crystal	symmetry	system	method	remark	result	experimental value
HgBeO2	P21	-	DFT (r2SCAN)	-	electronic permittivity by r2SCAN 4.64	-
Cu21W11Se4S40	P1	-	DFT (r2SCAN)	the magnetic order is undecided	net moment 0.01 μB/atom	-
orthorhombic Nd8V7SiO32	Pmm2, No. 25	-	DFT (r2SCAN)	4f moments left out; the magnetic order is undecided	net moment 0.02 μB/atom	-
Pt4SnSb3	P63/mmc	-	DFT (r2SCAN)	-	energy of formation -0.47 eV/atom	-
(010)-oriented orthorhombic BeSi3As2 surface	Cmc21, No. 36	-	DFT (r2SCAN)	-	ionization energy 5.01 eV	-
orthorhombic MoB	Pnma, No. 62	-	DFT (r2SCAN)	-	density 8.57 g/cm³; energy above competing phases 42 meV/atom; cohesive energy 6.39 eV/atom; states at Fermi level 0.52 per eV per atom	MoB (phase not stated): density 8.8 g/cm³ (tetragonal)
orthorhombic BaSrCa5Bi2SiO6	Amm2, No. 38	-	DFT (r2SCAN)	-	density 4.97 g/cm³; energy above competing phases 26 meV/atom; cohesive energy 5.14 eV/atom	-
monoclinic As2Se3	P21/c, No. 14	-	r2SCAN+D4	-	energy of formation -0.11 eV/atom	As2Se3 (phase not stated): formation enthalpy -102.6 kJ/mol
(20-1)-oriented monoclinic V4ZnSi7 surface	C2/c, No. 15	-	DFT (r2SCAN)	-	work function 4.43 eV	-
(103)-oriented tetragonal MgZnSnO4 surface	P4122, No. 91	-	DFT (r2SCAN)	may be polar	surface energy 1.59 J/m2	-
monoclinic ScHf6TiN10	C2/m, No. 12	-	DFT (r2SCAN)	-	volume 11.6 Å³/atom	-
monoclinic LaSb3S6	P21/m, No. 11	-	r2SCAN+D4	-	volume 25.7 Å³/atom	-
tetragonal Ba4As2Se	I-42d, No. 122	-	DFT (r2SCAN)	-	density 5.20 g/cm³; energy above competing phases -32 meV/atom; cohesive energy 4.02 eV/atom	-
(110)-oriented cubic Na3Ba2Th3F18 surface	Im-3m, No. 229	-	DFT (r2SCAN)	may be polar	surface energy 0.69 J/m2	-
tetragonal TiSnO3	I4/m, No. 87	-	r2SCAN+U	-	volume 14.4 Å³/atom	-
(001)-oriented tetragonal HfOs2Al2 surface	I4/mmm, No. 139	slab: large	the study of adsorption in BEEF-vdW (on RPBE's structures)	-	spread of the adsorption energy of H over BEEF-vdW's ensemble 0.14 eV	-
orthorhombic La3Bi5O8I4Cl4	Cmm2, No. 35	-	r2SCAN+rVV10	-	volume 22.1 Å³/atom	-
Bi3ScS6	P21/c	-	r2SCAN+rVV10	-	volume 24.1 Å³/atom	-
trigonal Hf5NbC6	P-3m1, No. 164	-	DFT (r2SCAN)	-	bulk modulus 257 GPa	-
hexagonal Pt2PbSn	P-6m2, No. 187	-	DFT-PBEsol	-	volume 20.9 Å³/atom	-
orthorhombic NOF	P212121, No. 19	-	hybrid DFT (HSE06)	-	calculated band gap 4.91 eV	-
(010)-oriented orthorhombic Pt3GaSi5 surface	Imm2, No. 44	-	DFT (r2SCAN)	-	surface energy 1.14 J/m2	-
(001)-oriented tetragonal Fe6Co3Pd surface	P4/mmm, No. 123	-	DFT (r2SCAN)	-	surface energy 1.98 J/m2	-
Na3LiMo6Se8	R-3	(10-11) surface	DFT (r2SCAN)	perhaps lowered by a distortion	surface energy 0.34 J/m2	-